Calculated properties

r²SCAN+rVV10 predicts that Ag2GaAlS4 [I-4] has a ΔE<sub>f</sub> of -0.76 eV/atom.
r²SCAN+rVV10 predicts that InSe<sub>8</sub>Zr<sub>4</sub> [R-3m] has a ΔE<sub>f</sub> of -1.43 eV/atom.
DFT (r2SCAN) gives Hf2MoTl [P4/mmm] a ΔE<sub>f</sub> of -0.13 eV/atom.
DFT (r2SCAN) predicts that IrMg<sub>6</sub>Tl<sub>2</sub> [P-62m] has a ΔE<sub>f</sub> of -0.20 eV/atom.
r²SCAN+rVV10 gives Ca2Ni3O8 [C2/m] a ΔE<sub>f</sub> of -1.75 eV/atom.
DFT (r2SCAN) gives Fe4Ni15Ge [P4/mmm] a ΔE<sub>f</sub> of -0.15 eV/atom.
DFT (r2SCAN) predicts that N<sub>4</sub>TiV<sub>3</sub> [Pm-3m] has a ΔE<sub>f</sub> of -1.43 eV/atom.
DFT (r2SCAN) gives HfZr2C3 [Immm] a ΔE<sub>f</sub> of -1.03 eV/atom.
DFT (r2SCAN) gives Ge<sub>2</sub>MgNd<sub>2</sub> [P4/mbm] a ΔE<sub>f</sub> of -0.86 eV/atom.
r²SCAN+D4 gives ordered As<sub>2</sub>Te<sub>1.5</sub>Se<sub>1.5</sub> [R3m] a ΔE<sub>f</sub> of -0.05 eV/atom.
DFT (r2SCAN) gives Cu<sub>2</sub>MnS<sub>4</sub>Si [Pmn2<sub>1</sub>] a ΔE<sub>f</sub> of -0.72 eV/atom.
hybrid DFT (HSE06) predicts that wurtzite SeZn [P6<sub>3</sub>mc] has a ΔE<sub>f</sub> of -0.87 eV/atom. In the lab, SeZn (F-43m) shows a formation enthalpy of -163 kJ/mol (298 K).